{"compound": "TiSbSe4", "space_group": "C2/m, #12", "method": "r²SCAN+rVV10", "electronic DOS in a window of about ±0.2 eV centered on the Fermi energy [states/eV per atom]": 0.349}
{"compound": "Y2RhSn", "space_group": "P21/m", "system": "(010) surface, 3.9 Å film", "method": "optB88-vdW", "electronic DOS in a window of about ±0.2 eV centered on the Fermi energy [states/eV per atom]": 0.801}
{"compound": "InSc2Mg", "space_group": "Pmmm, #47", "method": "DFT (PBEsol)", "electronic DOS in a window of about ±0.2 eV centered on the Fermi energy [states/eV per atom]": 0.970, "Fermi-surface average of v_F [10⁵ m/s]": 2.515, "isotropic shear modulus μ (Hill approximation) [GPa]": 38.61, "VRH-averaged elastic modulus E [GPa]": 95.92, "Poisson's ratio (Hill)": 0.242, "longitudinal acoustic velocity (polycrystalline average) [km/s]": 5.123}
{"compound": "(11-20) Ni2YMgSi2 surface", "space_group": "P-3m1, #164", "system": "8.1 Å thick film", "method": "r2SCAN meta-GGA", "electronic DOS in a window of about ±0.2 eV centered on the Fermi energy [states/eV per atom]": 0.600}
{"compound": "YCo2Zn", "space_group": "R3m", "system": "(11-20) surface, 8.0 Å film", "method": "DFT (PBEsol)", "electronic DOS in a window of about ±0.2 eV centered on the Fermi energy [states/eV per atom]": 1.026, "spin polarization around the Fermi energy [%]": -43.10, "maximum site-projected spin moment [μB]": 1.334}
{"compound": "Fe2CoNi", "space_group": "R3m", "method": "HISS", "electronic DOS in a window of about ±0.2 eV centered on the Fermi energy [states/eV per atom]": 0.337, "spin polarization around the Fermi energy [%]": -41.06, "maximum site-projected spin moment [μB]": 3.133}
{"compound": "(100) AlTa surface", "space_group": "I41/amd, #141", "system": "9.8 Å thick film", "method": "optB88-vdW", "electronic DOS in a window of about ±0.2 eV centered on the Fermi energy [states/eV per atom]": 0.743}
{"compound": "(110) Al2Ru3Mo surface", "space_group": "P4/mmm, #123", "system": "8.4 Å thick film", "method": "r2SCAN meta-GGA", "electronic DOS in a window of about ±0.2 eV centered on the Fermi energy [states/eV per atom]": 0.578}
{"compound": "(11-20) VInSe2 surface", "space_group": "P-6m2, #187", "system": "9.8 Å thick film", "method": "DFT-LDA", "electronic DOS in a window of about ±0.2 eV centered on the Fermi energy [states/eV per atom]": 0.507}
{"compound": "GaPdRuZr", "space_group": "I-4m2, #119", "method": "v2-sregTM", "electronic DOS in a window of about ±0.2 eV centered on the Fermi energy [states/eV per atom]": 0.300, "Fermi-surface average of v_F [10⁵ m/s]": 6.291}
{"compound": "(010) In3Rh2La3 surface", "space_group": "C2/m, #12", "system": "9.6 Å thick film", "method": "HSE06 hybrid DFT", "electronic DOS in a window of about ±0.2 eV centered on the Fermi energy [states/eV per atom]": 0.637}
{"compound": "(0001) Cu2Ni surface", "space_group": "P-3m1, #164", "system": "6.1 Å thick film", "method": "r²SCAN+rVV10", "electronic DOS in a window of about ±0.2 eV centered on the Fermi energy [states/eV per atom]": 0.607}